Task: estimate the PBEsol ΔSCF on r2SCAN+rVV10 geometries result for a C atom (in C13H17Hf; bonded to 3 C and Hf; one of 2 alike) of the adsorbed product of the step O-H* + Hf(MeCp)2Me(OMe) → O-Hf(MeCp)2Me* + MeOH on low-cristobalite SiO<sub>2</sub> (101) facet terminated by single silanols at 4.9/nm² (θ = 0.61 nm⁻²) (remark: its lab check passed, but had no case like this; the product may have lower forms).
Answer: BE(C 1s) relative to E<sub>vac</sub> of the surface prior to adsorption (single-line experimental calibration) 290.32 eV

Task: estimate the PBEsol ΔSCF on r2SCAN+rVV10 geometries result for a C atom (bonded to 3 H and C) of intact adsorbed HexSH on hydroxylated monoclinic HfO2(-111), with 2.3 terminal OH and 2.3 bridging OH per nm² (coverage 0.76 per nm²) (remark: its lab check passed, but had no case like this).
Answer: BE(C 1s) relative to E<sub>vac</sub> of the surface prior to adsorption (single-line experimental calibration) 289.63 eV

Q: What does PBEsol ΔSCF on r2SCAN+rVV10 geometries give for a C atom (in C13H17HfO; bonded to 3 C and Hf) of the adsorbed product of the step O-H* + Hf(MeCp)2Me(OMe) → O-Hf(MeCp)2(OMe)* + CH4 on hydroxylated α-Al2O3(0001), with 15.3 bridging OH per nm² (coverage 0.73 per nm²) (remark: its lab check passed, but had no case like this; the product may have lower forms)?
A: The BE(C 1s) relative to E<sub>vac</sub> of the surface prior to adsorption (single-line experimental calibration) is 288.66 eV.

Task: estimate the r2SCAN ΔSCF on r2SCAN+rVV10 geometries result for a C atom (in C4F6, which has no bond to the surface; bonded to F and 2 C; one of 2 alike) of reacted octafluorocyclobutane (split into C4F6 (with no bond to the surface) and 2 × F (on Si)) on clean (100) surface of silicon with p(2×2) ordering of buckled dimers (θ = 0.85 nm⁻²) (remark: its lab check passed, but had no case like this; other products may be lower; less sure, as electrons probably drifted into a level that the hole pulls down).
Answer: BE(C 1s) relative to E<sub>vac</sub> of the surface prior to adsorption (single-line experimental calibration) 293.55 eV

Q: What does HSE06 ΔSCF on r2SCAN+rVV10 geometries give for a C atom (bonded to H and 2 C, and to Ga of the surface) of intact adsorbed MgCp2 on clean amorphous InGaZnO<sub>4</sub> surface (θ = 0.86 nm⁻²) (remark: its lab check passed, but had no case like this; one small patch, and a learned potential made the glass; partly dissociated, with a bond stretched by over 18%; at best metastable, as a reacted form is lower)?
A: The BE(C 1s) relative to E<sub>vac</sub> of the surface prior to adsorption (single-line experimental calibration) is 289.45 eV.

Q: What does PBEsol ΔSCF on r2SCAN+rVV10 geometries give for a C atom (in CH3; bonded to 3 H, and to 3 Mo of the surface) of reacted AlHMe2 (split into CH3Al (on Mo), H (on Mo) and CH3 (on Mo)) on Mo(110) (clean surface) (θ = 0.89 nm⁻²) (remark: its lab check passed, but had no case like this; other products may be lower)?
A: The BE(C 1s) relative to the Fermi edge with single-line experimental calibration is 284.30 eV.

Task: estimate the RPBE ΔSCF on r2SCAN+rVV10 geometries result for a C atom (bonded to 2 H, C and Al) of intact adsorbed AlEt3 on bare Ru(0001) (coverage 0.99 per nm²) (remark: its lab check passed, but had no case like this; partly dissociated, with a bond stretched by over 18%).
Answer: BE(C 1s) relative to the Fermi edge with single-line experimental calibration 283.52 eV

Task: estimate the RPBE ΔSCF on r2SCAN+rVV10 geometries result for a C atom (bonded to 2 H and 2 C; one of 4 alike) of intact adsorbed HexSH on bare TiN(100) (coverage 0.86 per nm²) (remark: its lab check passed, but had no case like this; the hole is probably overscreened in this small cell).
Answer: BE(C 1s) relative to the Fermi edge with single-line experimental calibration 286.26 eV